| Compound | Symmetry | Case | Functional | Remark | Result | measured |
|---|---|---|---|---|---|---|
| Co3NiPt4Se16 | P1 | - | r2SCAN+rVV10 | - | formation energy per atom -0.4 eV/atom | - |
| AlGa3Te10 | P1 | - | r2SCAN0 | - | theoretical bandgap 1.7 eV | - |
| Pb4SeTe3 | C2/m | - | r2SCAN | - | theoretical maximum bandgap in the neighbourhood of the Fermi energy 0.795 eV; theoretical occupied-unoccupied gap 0.795 eV | - |
| MgZn2S2Se | Cm | In at the Mg position, 1 of 6 replaced | r2SCAN | doubtful: the moment doesn't fit the electron count, so bands are partly filled on this k-mesh | total spin moment per cell 0.889 Bohr magnetons; maximum local spin moment 0.223 Bohr magnetons | - |
| Np2Pd2In | P4/mbm | - | PBEsol | not the ground state | magnetic moment 1.6 Bohr magnetons per atom | - |
| K3H2Cl | P-3m1 | - | r2SCAN | - | elastic tensor component C44 12.29 GPa; polycrystalline Poisson's ratio ν (Hill average) 0.226; speed of sound (longitudinal, polycrystalline) 4.136 km s⁻¹; transverse wave speed c_T in a polycrystalline solid 2.462 km s⁻¹; Debye characteristic temperature from elastic data 274.8 K | - |
| Ta6Mo5Co | Immm | - | MACE-MPA-0 (machine-learned potential) | - | formation energy per atom -0.2 eV/atom | - |
| SnW2MoS8 | Pmm2 | In substituting for W (site 1 of 2), 1 in 4 | rVV10 | - | electronic DOS in a window of about ±0.4 eV centered on the Fermi energy 0.460 states/eV per atom | - |
| BaMgAuZn | R3m | - | r2SCAN+SOC | - | electronic DOS in a window of about ±0.2 eV centered on the Fermi energy 0.509 states/eV per atom; mean magnitude of the group velocity on the Fermi surface 5.789 10⁵ m/s | - |
| InGaAl8As8Sb2 | Pm | - | PBEsol | - | hole effective mass m_h* harmonically averaged over directions 0.232 m_e; InAl4As4Sb–GaAl4As4Sb mixing energy (R3m endmembers as reference) -1.223 meV atom⁻¹ | - |
| YPt2Al | P63/mmc | (10-10) slab, t_film = 7.5 Å | PBEsol | doubtful | electronic DOS in a window of about ±0.2 eV centered on the Fermi energy 0.498 states/eV per atom | - |
| CoAgAl2 | Cmme | - | WC | - | formation energy per atom -0.3 eV/atom | - |
| RbIrPoO6 | P312 | neutral Po self-interstitial, pure-element reservoirs, 27-atom supercell | r2SCAN | doubtful | defect formation enthalpy ΔH_f 1.7 eV | - |
| YCd2SbO6 | R3 | neutral Cd monovacancy (site 2 of 2), pure-element reservoirs, 40-atom supercell | r2SCAN | - | defect formation enthalpy ΔH_f 5.7 eV | - |
| TaMo7 | R-3m | (10-10) slab, t_film = 5.1 Å | HSE12s | - | theoretical bandgap 0.0 eV | - |
| 4H-SnS2 | P63mc | - | r2SCAN+rVV10 | - | cell length a 3.663 Å; c lattice constant 11.94 Å | a = 3.65, c = 11.8 Å (berndtite-4H) |